Calculated properties

| Formula | Space group | System | Method | Remark | Unpaired electrons (charge +3) | Unpaired electrons (charge +2) | Unpaired electrons (charge 0) | Unpaired electrons (charge -1) | Unpaired electrons (charge -2) | Unpaired electrons (charge -3) |
|---|---|---|---|---|---|---|---|---|---|---|
| scandium aluminum nitride ScAl$_{7}$N$_{8}$ | Cm | aluminum vacancy ($\mathrm{V_{Al}}$), crystallographic site 2a located at 0.51, 0, 0.01 | r²SCAN with HSE06 band edges | further charges may be stable | 0.00 | 1 | 1 | 2 | 1 | 0.00 |